First-principles data

Task: estimate the RPBE//r2SCAN+rVV10 result for the etch step (*O)3SiF + COF2(g) → (*O)2SiF2 + *OCOF (COF2 breaking the Si-O back bond) on α-cristobalite SiO₂(101) surface with a coverage of 4.9 F/nm² (periodic slab with a lateral area of 1.63 nm²) (remark: r2SCAN+rVV10 missed its lab check on barriers).
Answer: reaction barrier measured from the adsorbed initial state 2.22 eV, transition-state energy minus the sum of the isolated reactant energies 2.35 eV, reverse barrier 1.23 eV and overall forward barrier (maximum energy rise between any two states in reaction order) 2.35 eV